First-principles data

Formula & Space group & Case & Theory & Remark & Result \\
\hline
Hf$_2$OSi & #194 & - & r2SCAN & - & density of states within about 0.2 eV of the Fermi level 0.264 states/eV per atom \\
MgSe$_4$Zn$_3$ & #215 & - & HSE06 & - & volume 23.9 Å³/atom \\
Cu$_2$MnSe$_2$SiTe$_2$ & #42 & - & r2SCAN & - & mean electron mass 1.02 m_e \\
InNSr & #129 & - & LDA & - & bulk modulus 74 GPa \\
NiV$_2$ & #69 & - & HISS & - & density of states within about 0.2 eV of the Fermi level 0.641 states/eV per atom; mean Fermi velocity 4.702 10⁵ m/s \\
SrCdAsI & R-3m & +2% biaxial strain in the (0001) plane & HSE06+D3(BJ) & - & lowest optical phonon at the zone centre (negative if imaginary) 31.66 cm⁻¹ \\
Hf$_2$S$_3$Se$_5$Ti$_2$ & #1 & - & LDA & doubtful: it includes the strain energy of another functional's geometry & energy of mixing from HfTiS4 and HfTiSe4 in the C2/c structure 5.122 meV/atom \\
Al$_7$AsN$_2$P$_4$ & #160 & using the Ga$_7$N$_2$P$_4$As cell parameters & r2SCAN & - & mean distance to the nearest neighbour 2.182 Å; mean distance from the Al site to its first shell of neighbours 2.261 Å \\
CuPd$_2$Ti & #139 & - & PBEsol & - & lowest optical phonon at the zone centre (negative if imaginary) 138.6 cm⁻¹; resistivity from phonons at 300 K (in the basal plane) 14.41 μΩ cm; resistivity from phonons at 300 K (along c) 7.275 μΩ cm; electron-phonon coupling constant λ 0.160; electrons' mean free path at 300 K 12.17 nm \\
C$_6$Si$_4$TaTi & #156 & ε$_{biax}$ = +1.2% in the (10-10) plane & PBEsol & - & computed band gap 0.00 eV \\
CaCrF$_6$In & #149 & - & PBEsol & - & elastic constant C33 29.17 GPa; elastic constant C44 9.87 GPa; largest spin moment on one atom 2.506 μB; Poisson's ratio (Hill average) 0.361; longitudinal speed of sound in a polycrystal 3.657 km/s; transverse speed of sound in a polycrystal 1.707 km/s \\
PdSe$_3$Te$_3$Ti$_2$ & #146 & - & r2SCAN+rVV10 & - & lattice constant a 6.322 Å; lattice constant c 19.39 Å; density 6.100 g/cm³; mean distance to the nearest neighbour 2.563 Å; mean distance from Ti to its 3 nearest neighbours 2.488 Å \\